{"compound": "Ir₃CoNb₂", "space_group": "R-3m, no. 166", "method": "PBEsol+DMFT", "largest paramagnetic-state d-shell local moment at long times [μ_B]": 0.456, "largest unscreened (instantaneous) d-shell local moment [μ_B]": 1.748, "quasi-particle mass in units of the bare band mass": 1.255}
{"compound": "ZnNiBaBr₆", "space_group": "P312, no. 149", "method": "PBEsol+DMFT", "largest paramagnetic-state d-shell local moment at long times [μ_B]": 1.881, "largest unscreened (instantaneous) d-shell local moment [μ_B]": 1.915}
{"compound": "MoSiGe", "space_group": "P3212", "method": "PBEsol+DMFT", "largest paramagnetic-state d-shell local moment at long times [μ_B]": 0.032, "largest unscreened (instantaneous) d-shell local moment [μ_B]": 1.699}
{"compound": "MnCoNiTl", "space_group": "F-43m", "method": "PBEsol+DMFT", "largest paramagnetic-state d-shell local moment at long times [μ_B]": 3.717, "largest unscreened (instantaneous) d-shell local moment [μ_B]": 3.838}